Calculated properties

Within r²SCANh, hexagonal ErGaO₃ (remark: 4f moments left out) is found to have a magnetic moment of 0.00 Bohr magnetons per atom. Within r²SCANh, tetragonal CaMo₂O₄ (space group I4̄m2) is found to have a magnetic moment of 0.00 Bohr magnetons per atom. Within HSE06, monoclinic LaGaSe₂ (space group Pm) is found to have a magnetic moment of 0.00 Bohr magnetons per atom. trigonal Ti₆C₅ (space group P3̄m1) was studied in PBEsol, where its magnetic moment equals 0.00 Bohr magnetons per atom. Within r2SCAN, monoclinic Rb₂Cr₃Te₆ (space group C2/m) (remark: the magnetic order is undecided) is found to have a magnetic moment of 0.77 Bohr magnetons per atom. monoclinic K₃B₅O₈(OH)₂ (space group C2) was studied in r²SCANh, where its magnetic moment equals 0.00 Bohr magnetons per atom. Within r2SCAN, BaSr2(PO4)2 (space group R-3m) is found to have a magnetic moment of 0.00 Bohr magnetons per atom. Within r2SCAN, Mg2HgTe3 (space group Imm2) is found to have a magnetic moment of 0.00 Bohr magnetons per atom. Within r²SCAN+rVV10, α-SnSe (space group Pnma) is found to have a magnetic moment of 0.00 Bohr magnetons per atom. Within r²SCAN+rVV10, AgGaSeS (space group Cc) is found to have a magnetic moment of 0.00 Bohr magnetons per atom. antifluorite dilithium selenide (space group Fm3̄m) was studied in r2SCAN, where its magnetic moment equals 0.00 Bohr magnetons per atom. Within r²SCAN+rVV10, Bi7Ta3O18 (space group P1) is found to have a magnetic moment of 0.00 Bohr magnetons per atom. Within r2SCAN, monoclinic Sr₂P₆O₁₇ (space group P2₁) is found to have a magnetic moment of 0.00 Bohr magnetons per atom. Within HSE06, Ho2SeS2 (space group Immm) (remark: 4f moments left out) is found to have a magnetic moment of 0.00 Bohr magnetons per atom. KNdZnTe3 (space group Cmcm) was studied in r2SCAN (remark: 4f moments left out), where its magnetic moment equals 0.00 Bohr magnetons per atom. Within r2SCAN, hexagonal ScMn₆Sn₄Ge₂ (space group P6/mmm) is found to have a magnetic moment of 0.00 Bohr magnetons per atom. cubic PdAg (space group Pm3̄m) was studied in r2SCAN, where its magnetic moment equals 0.00 Bohr magnetons per atom. Within r2SCAN, cubic Y₄MnGa₁₂ (space group Im3̄m) (remark: the magnetic order is undecided) is found to have a magnetic moment of 0.14 Bohr magnetons per atom. Within r²SCAN+U, CaMnTi2O6 (space group P42mc) is found to have a magnetic moment of 0.00 Bohr magnetons per atom. Within HSEsol, antifluorite dimagnesium silicide is found to have a magnetic moment of 0.00 Bohr magnetons per atom. tetragonal Dy₅Hg₂Bi (space group I4/mcm) was studied in r2SCAN (remark: 4f moments left out), where its magnetic moment equals 0.00 Bohr magnetons per atom. tetragonal Sr₄CdTl₃ (space group I4/mmm) was studied in r²SCAN+rVV10, where its magnetic moment equals 0.00 Bohr magnetons per atom. chalcopyrite CuAlS2 (space group I-42d) was studied in LDA, where its magnetic moment equals 0.00 Bohr magnetons per atom. Au2InGe (space group Pmmn) was studied in r2SCAN, where its magnetic moment equals 0.00 Bohr magnetons per atom. Within r2SCAN, Al7C3N3 (space group P63mc) is found to have a magnetic moment of 0.00 Bohr magnetons per atom. orthorhombic NiVTe₂ (space group Pmna) was studied in r²SCAN+rVV10, where its magnetic moment equals 0.00 Bohr magnetons per atom. Within r2SCAN, tetragonal Cs₅Te₃ (space group I4/m) is found to have a magnetic moment of 0.00 Bohr magnetons per atom. Within r2SCAN, trigonal GeSi₇O₁₆ (space group P3₁21) is found to have a magnetic moment of 0.00 Bohr magnetons per atom. Within r²SCAN+U, monoclinic Sr₃CuMnO₆ (space group C2/c) is found to have a magnetic moment of 0.00 Bohr magnetons per atom. rhombohedral In₂Te₂S (space group R3m) was studied in r²SCAN+rVV10, where its magnetic moment equals 0.00 Bohr magnetons per atom. monoclinic CsSbS₂ (space group P2₁/c) was studied in r²SCAN+rVV10, where its magnetic moment equals 0.00 Bohr magnetons per atom. Within r2SCAN, orthorhombic Hf₃TiO₈ (space group Fmm2) is found to have a magnetic moment of 0.00 Bohr magnetons per atom.